Calculated properties

the reaction CH3CCHC(CH3)O* → CH3CCHC(CH2)O* + H* on Co/Si-terminated CoSi(100) by RPBE//rev-vdW-DF2 (remark: not checked against measurements) → reaction energy E_rxn, non-interacting separate adsorbates 0.14 eV
a-In–Ga–Zn–O with cation ratio In:Ga:Zn = 5:1:6, In atom (neighbours O at 2.07, 2.09, 2.13, 2.21 and 2.39 Å; nearest metal In at 3.27 Å; 2.24 Å from the defect) at an O vacancy (charge +1; the missing O was bonded to 4 In; nearest metals In at 1.7 Å, In at 2.2 Å, In at 2.3 Å, In at 2.4 Å and Zn at 3.7 Å) by HSE06 on r²SCAN geometries (remark: a learned potential made the glass; it may ionize in a larger cell; this form is never the stable one in HSE06) → integrated s spin density within the atom's PAW sphere 0.016 electrons, spin-up minus spin-down p occupancy of the atom's PAW sphere 0.004 electrons, d-orbital spin population in the atom's PAW sphere 0.002 electrons
AlN(10-10) with 1 ML NH2 atop surface Al and 1 ML H atop surface N (one per site), band of the bend of NH bonded to three Al (the 3rd highest in wavenumber of 4 such; one mode per cell) at the reacting site after the step N-H* + SiMe3(NMe2) → N-SiMe3* + HNMe2, 0.9 nm² per periodic cell by PBEsol (remark: not checked against measurements; the product may have lower forms) → IR intensity per cell with the field normal to the surface 8.0 km/mol
monoclinic HfO2 (P21/c), interstitial S, in the lowest form on its migration path by r2SCAN (remark: a rival form or path lies close; not checked against measurements) → P_min (q = +2, E_F at VBM), lowest principal value of the elastic dipole tensor P_ij (P > 0 for expansion) 9.0 eV, median eigenvalue of P_ij for q = +2 and E_F = E_v (positive = lattice expansion) 12.6 eV, P_1 in the +2 charge state for E_F = E_v (elastic dipole principal values ordered P_1 ≥ P_2 ≥ P_3, positive for dilatation of the crystal) 20.8 eV
reaction Ir(acac)* → Ir* + acac* on Ir(211), acac: acetylacetonate by rev-vdW-DF2 (remark: this method missed its lab check; the saddle is mainly another motion than the bond's breaking) → activation energy from the adsorbed reactant 0.61 eV
SiH3F on the (111) surface of molybdenum by detailed balance with unit sticking on optB88-vdW//rev-vdW-DF2 (remark: the same calculation in rev-vdW-DF2 missed its lab check on binding energies; some starts fell apart, so it may be short-lived) → log10 of the desorption rate constant in s⁻¹ at 200 °C 1.1, log10 of the desorption rate constant in s⁻¹ at 300 °C 3.7, log10 of the desorption rate constant in s⁻¹ at 400 °C 5.5
reaction in water with reactants Si(NH2)3(OSiH3) and H3PO4 and products Si(NH2)3(OP(O)(OH)2) and SiH3(OH), 1 mol dm⁻³ in pure water, undissociated forms, no explicit solvent by DLPNO-CCSD(T)/CBS//B3LYP-D4 plus ωB97M-V/SMD solvation (remark: checked against only a few measurements) → Δ_rG(25 °C) -26.2 kJ/mol
gas-phase dissociative electron attachment e⁻ + BMeF2 → BMeF⁻ + F by CCSD(T)//ωB97X-D3(BJ) (remark: not checked against measurements) → thermodynamic threshold energy at 0 K 6.99 eV
low-density a-InGaZnO4 model with ρ = 5.24 g·cm⁻³, Zn atom (with a share of the trapped electrons; neighbours O at 1.99, 2.03 and 2.12 Å; nearest metal Ga at 2.46 Å; 4.63 Å from the defect) at interstitial H (charge -1; as a hydroxyl; nearest metals In at 2.6 Å, In at 2.6 Å, Ga at 2.7 Å, Ga at 2.8 Å and In at 2.8 Å) by r2SCAN (remark: not checked against measurements; a learned potential made the glass; metals trap two of the electrons, and in HSE06 such forms are almost never as stable as charge +1; without the cell's charged background, about 0.2 eV higher per unit of positive charge; with the core hole its sign may differ) → initial-state zinc 1s core-electron binding energy minus its mean value in the film without defects 0.52 eV, initial-state contribution to the Zn 1s binding energy shift, referenced to the same atom with no defect present 0.24 eV
(Al_Hf, V_O) defect pair at the 180° domain wall parallel to (010) in the polar orthorhombic Pca2₁ phase of HfO2, with the tetragonal pattern reversed and the polar layers in register, which is locally Pbca, charge +1, defect at (0, 0, 0) and (0.25, -0.25, -0.25) of the non-polar parent's cell, 3-fold O site, one defect per 53 Å² of wall, wall moving with oxygen staying in its cation tetrahedron by r²SCAN on r²SCAN+rVV10 geometries (remark: not checked against measurements; uncorrected for its images' field, which can attract the wall) → energy barrier for the domain wall to step through the defect in the easier direction 0.907 eV, energy barrier for the domain wall to step through the defect in the harder direction 1.134 eV, overall energy barrier for the domain wall to pass the defect, easier direction 2.063 eV, highest overall energy barrier for domain-wall motion past the defect in the harder direction 2.406 eV
cubic Y2O3 (Ia-3), N on O's site, charge 0, spin 1/2, about C1 symmetry, nucleus: Y with 5 O at 2.22 to 2.33 Å and 1 N at 2.42 Å, 2.42 Å from the atom with the most spin by HSE06 (remark: the isotropic part lacks core polarization) → smallest-magnitude principal value of the ⁸⁹Y hyperfine tensor -20.2 MHz, yttrium-89 principal hyperfine coupling of intermediate magnitude -20.3 MHz, largest-magnitude principal component of A(⁸⁹Y) -43.2 MHz
CH3* -> CH2* + H* on γ-TiAl(110) with Al termination by harmonic transition-state theory on optB88-vdW//rev-vdW-DF2 (remark: the same calculation in rev-vdW-DF2 missed its lab check on barriers) → lg(k_fwd/s⁻¹) at 200 °C 2.6, lg(k_fwd/s⁻¹) at 300 °C 4.1, lg(k_fwd/s⁻¹) at 400 °C 5.2, lg(k_rev/s⁻¹) at 300 °C, site-normalised, unit coverages -0.3